First-principles data

Ir3CoCu2Al6 [Pmm2, orthorhombic], Au_{Cu} center (14-fold site), 1 in every 8 substituted
functional: r²SCAN
density of electronic states g(E) within roughly 0.4 eV on either side of the Fermi level: 0.308 states/eV per atom
spin polarization P close to the Fermi level: -9.77 %
total magnetization of the cell: 3.957 μ_B
maximum local spin moment: 1.083 μ_B

CaAu2In [P63/mmc], Ga substituting for In, 1 in 8
functional: GGA-PBEsol
density of electronic states g(E) within roughly 0.4 eV on either side of the Fermi level: 0.385 states/eV per atom

Y6RhTe2 [P31m, trigonal], S_{Te} center, 1 in every 6 substituted
functional: GGA-PBEsol
density of electronic states g(E) within roughly 0.4 eV on either side of the Fermi level: 1.004 states/eV per atom

Cs2PdAuO4 [Amm2, orthorhombic], V_{Pd}^{0} center, 32-atom simulation cell
functional: HSE12s
density of electronic states g(E) within roughly 0.4 eV on either side of the Fermi level: 0.419 states/eV per atom

In3AlAs4 [R-3m, rhombohedral], Sn_{In} center (site 2 of 2), 1 in every 12 substituted
functional: r²SCAN
density of electronic states g(E) within roughly 0.4 eV on either side of the Fermi level: 0.423 states/eV per atom

Pd2CuIn [P3m1, trigonal], Li_{Pd} center (next to 3 In and 9 Pd), Li doping level: 12.5%
functional: SOGGA
density of electronic states g(E) within roughly 0.4 eV on either side of the Fermi level: 0.521 states/eV per atom

ZrTiB4 [P6/mmm, hexagonal], Nb_{Ti} center, Nb doping level: 11.1%
functional: r²SCAN
density of electronic states g(E) within roughly 0.4 eV on either side of the Fermi level: 0.141 states/eV per atom

MnGaGe [P4/nmm, tetragonal], Zn_{Ge} center, 1 in every 8 substituted
functional: N12
density of electronic states g(E) within roughly 0.4 eV on either side of the Fermi level: 0.521 states/eV per atom
spin polarization P close to the Fermi level: -31.77 %
total magnetization of the cell: 14.6 μ_B
maximum local spin moment: 1.886 μ_B

Sc4Te3Se [Pm-3m, cubic]
functional: DFT-LDA
density of electronic states g(E) within roughly 0.4 eV on either side of the Fermi level: 0.817 states/eV per atom

Ru2B3 [P63/mmc, hexagonal], Zr_{Ru} center, 1 in every 16 substituted
functional: BEEF-vdW
density of electronic states g(E) within roughly 0.4 eV on either side of the Fermi level: 0.249 states/eV per atom

V4C2PS [P-6m2, hexagonal], S_{C}^{0} center, 32-atom simulation cell
functional: GGA-PBEsol
density of electronic states g(E) within roughly 0.4 eV on either side of the Fermi level: 0.640 states/eV per atom

Lu2Ni2In [P4/mbm, tetragonal], Mg_{In} center, 1 in every 6 substituted
functional: HISS
density of electronic states g(E) within roughly 0.4 eV on either side of the Fermi level: 0.412 states/eV per atom